DFT results

1. PH3 adsorbed on bare Au(111), coverage 0.86 per nm², intact: rev-vdW-DF2 (remark: the real surface's reconstruction is left out) shortest bond from adsorbate P to surface Au 2.38 Å